Simulation summary

We ran DFT (r2SCAN) on a Zn atom (bonded to 4 O at 2.00 to 2.10 Å) in amorphous InGaZnO4 (cooled at 270 K/ps) (defect-free, quenched sample 5) (remark: such values missed their lab check; a learned potential made the glass) and found that its C_Q(⁶⁷Zn) is 15.5 MHz and its asymmetry parameter η of the electric field gradient tensor is 0.53.